First-principles data

With PBEsol ΔSCF on r2SCAN+rVV10 geometries, we obtain for a surface Cu atom (bonded to 9 Cu, and to Cl of the adsorbate; 0.1 Å above the adsorbate-free surface's top heavy atom; one of 3 alike) beside intact adsorbed TaCl5 on pristine Cu(111) (at a coverage of 1.14/nm²) (remark: its lab check passed, but had no case like this) a core-level Cu 2p3/2 binding energy (from the Fermi level, calibrated to one measured line) of 932.69 eV and a core-level Cu 2p3/2 binding-energy shift (relative to the substrate's own line) of -0.12 eV.